Computed values

| compound | space group | theory | remark | result |
|---|---|---|---|---|
| MoW<sub>2</sub>Te<sub>2</sub>Se<sub>4</sub> | No. 156 | r2SCAN+rVV10 | - | volume 22.9 Å³ per atom |
| Tl3Ho3US8 | R-3m | r2SCAN+rVV10 shifted to the HSE06 gap | 4f levels left out | calculated onset above band gap 0.23 eV; onset of direct absorption at 10 per μm 4.34 eV; direct absorption at 589 nm 0.00 per μm; efficiency of an ideal solar cell 0.5 μm thick by direct absorption 7.1 % |
| Sr-Ru-Sn compound Sr<sub>3</sub>Ru<sub>4</sub>Sn<sub>4</sub> | No. 217 | DFT (r2SCAN) | - | nearest neighbours (Ru–Sn) 2.61 Å; nearest neighbours (Sr–Sn) 3.34 Å |
| Y-Co-Al compound Y<sub>2</sub>Co<sub>3</sub>Al<sub>9</sub> | No. 63 | DFT (r2SCAN) | - | interband ε2 (3 eV) 22; interband ε2 (5 eV) 11 |